Calculated properties

When one H2 molecule in As₂Se₃ with an amorphous structure (energetically preferred site in one glass model, centered 2.9 Å from the nearest atom of the unperturbed network, closest approach H–Se at 2.87 Å, guest at rest) is calculated with r2SCAN+rVV10 (remark: a learned potential made the glass), the Bader charge of the molecule is -0.02 e, the bond length in the molecule is 0.750 Å, the largest displacement of an atom of the glass is 0.40 Å and the strain energy of the glass is 0.02 eV.
When one NO molecule in low-density non-crystalline SiO₂ (single-cell bottleneck, center-to-nearest-atom distance 2.93 Å in the pristine glass, closest approach 2.95 Å between N and O, evaluated at the transition state) is calculated with r2SCAN+rVV10 (remark: the glass is a bond-switching model; the search can miss sites where the gas takes an electron or reacts; what the saddle joins is unconfirmed; the top is approximate, as no saddle converged), the Bader charge of the molecule is -0.01 e, the share of the free molecule's spin that stays on it is 0.99, the bond length in the molecule is 1.164 Å, the largest displacement of an atom of the glass is 0.11 Å and the strain energy of the glass is 0.01 eV.